Calculations on the ligand transfer F* + SiCl3(CH3) → Cl* + SiFCl2(CH3), which hands Cl to a top Al atom (originally bonded to 4 F and 2 O) on amorphous AlOF (1.39 nm² cell) with r2SCAN+rVV10 (remark: one site of one small amorphous model; the starting site has a lower form) yield a Cl-Al distance at the transition state (a bond that the reaction forms) of 3.52 Å, a Si-F distance at the transition state (a bond that the reaction forms) of 2.06 Å, a Si-Cl distance at the transition state (a bond that the reaction breaks) of 2.19 Å, a F-Al distance at the transition state (a bond that the reaction breaks) of 3.42 Å and a lower bound on the transition state's imaginary frequency of 87 cm-1.